Calculations on Na4US5 (space group I4/m) with r2SCAN meta-GGA yield a calculated VBM–CBM gap of 1.08 eV.
With r2SCAN meta-GGA, we obtain for the (010) surface of TiW2O8 (space group P2/c) a surface energy σ of 0.28 J/m².